formula, space group, case, expt., method, remark, result
monoclinic CuAlSi2P4, "Pc, no. 7", -, -, DFT-r2SCAN, -, magnetization M 0.0 μ_B/atom
monazite-type neodymium arsenate, -, -, -, DFT-r2SCAN, -, formation energy per atom -2.6 eV atom⁻¹
tetragonal Y2BeB2O7, "P-42_1m, no. 113", -, -, DFT-r2SCAN, -, G-modulus 115 GPa; Young's modulus E 288 GPa
tetragonal CsLaCo2Ni2Ge4, "P-4m2, no. 115", -, -, DFT-r2SCAN, -, B0 50 GPa
monoclinic LiAs3O8, "P2_1/c, no. 14", -, -, HSEsol, -, theoretical electronic band gap 3.3 eV
monoclinic WPt3(3 1 2) surface, "Cm, no. 8", -, -, DFT-r2SCAN, -, r²SCAN adsorption energy of H -0.80 eV; OH adsorption energy (r2SCAN) -1.34 eV; atomic hydrogen adsorption energy minus OH adsorption energy from the r²SCAN meta-GGA 0.54 eV
Rb4Hf2B7N7F12, P3, -, -, DFT-r2SCAN, -, formation energy per atom -2.7 eV atom⁻¹
tetragonal TiPt5Si, "P4/mmm, no. 123", -, -, DFT-r2SCAN, -, B0 239 GPa
orthorhombic KLiCuPO4, "P2_12_12, no. 18", -, -, DFT-r2SCAN, -, energy of the self-trapped hole level above the valence band maximum 2.52 eV; STH binding energy 1.37 eV
TiFeCo2, P4/mmm, -, -, DFT-r2SCAN, -, B0 176 GPa
orthorhombic BaAl2O(BO3)2, "Cmcm, no. 63", -, -, DFT-r2SCAN, -, average volume per atom 14 Å³/atom
Cu2Ga, P-62m, (30-32) surface, -, DFT-r2SCAN, -, vacuum work function 4.5 eV
rhombohedral CsCo3Ge4, "R-3m, no. 166", -, -, r²SCAN+rVV10, -, surface area fraction of the dominant form on the equilibrium crystal shape 82 %; particle flatness (Wulff model) 8.17; equilibrium crystal shape (ECS) elongation 1
orthorhombic ordered Mg0.5Zn0.5As, "Pca2_1, no. 29", -, -, DFT-r2SCAN, -, G-modulus 32 GPa; Young's modulus E 81 GPa
GeS2, P-4c2, -, "GeS2 (phase not stated): formation enthalpy = -125.4 kJ/mol, or -0.4332 eV/atom (298 K)", r²SCAN+D4, -, formation energy per atom -0.4 eV atom⁻¹
monoclinic FeCoSi2, "P2_1, no. 4", -, -, DFT-r2SCAN, -, formation energy per atom -0.4 eV atom⁻¹
β-copper(I) iodide(10-12) surface, "P-3m1, no. 164", -, -, r²SCAN+D4, -, E_surf 0.2 J m-2
orthorhombic GaZr4N4, "Cmcm, no. 63", "neutral V_Ga, at the Ga-rich extreme", -, DFT-r2SCAN, -, defect formation enthalpy ΔHf -0.2 eV
cubic Zr13Ta3N16, "Pm-3m, no. 221", neutral V_N, -, DFT-r2SCAN, -, change in net magnetic moment per vacancy 0.00 Bohr magnetons
monoclinic Sn9Sb6OSe2(1 0 -1) surface, "Cm, no. 8", -, -, DFT-r2SCAN, perhaps lowered by a distortion, E_surf 0.4 J m-2
triclinic Na3SbO(0 0 1) surface, "P-1, no. 2", -, -, DFT-r2SCAN, -, VBM depth below vacuum 2.5 eV
hexagonal V2Mn3As3, "P6_3/mcm, no. 193", -, -, r²SCAN+rVV10, -, G-modulus 39 GPa; Young's modulus E 100 GPa
tetragonal Ba2ScRuAsO3(0 0 1) surface, "P4/nmm, no. 129", -, -, r²SCAN+rVV10, -, vacuum work function 1.9 eV
tetragonal Ba4TiBi4(1 1 0) surface, "P-42_1c, no. 114", -, -, r²SCAN+rVV10, -, E_surf 0.5 J m-2
Cs2InGaTeS3, Cm, -, -, r²SCAN+rVV10, -, ρ 4.08 g/cc; E_hull (compound itself excluded from the hull) 64 meV atom⁻¹; atomisation energy per atom 3.48 eV atom⁻¹
monoclinic Tl2Ge7S8, "P2_1/c, no. 14", -, -, DFT-HSE06, -, theoretical smallest valence-to-conduction band separation at the same k-point 1.17 eV
rhombohedral silver indium selenide, "R-3m, no. 166", neutral V_In, -, r²SCAN+rVV10, -, change in net magnetic moment per vacancy 0.00 Bohr magnetons
spinel iron orthotitanate, "Fd-3m, no. 227", -, "formation enthalpy = -1493.8 kJ/mol, or -2.2117 eV/atom (ulvöspinel, 298.15 K)", DFT-HSE06, -, formation energy per atom -2.3 eV atom⁻¹
monoclinic Cs2Sc4O7(0 1 0) surface, "P2_1/c, no. 14", -, -, DFT-r2SCAN, -, VBM depth below vacuum 2.7 eV
orthorhombic calcium oxide, "Cmcm, no. 63", -, "CaO (rocksalt, Fm-3m): band gap = 6.9 eV", GW (G₀W₀@r²SCAN), -, theoretical electronic band gap 5.6 eV
orthorhombic Hf2Re(0 0 1) surface, "Cmcm, no. 63", -, -, DFT-r2SCAN, -, E_surf 2.3 J m-2
monoclinic Sr2BiI, "C2/c, no. 15", -, -, r²SCAN+rVV10, -, formation energy per atom -1.5 eV atom⁻¹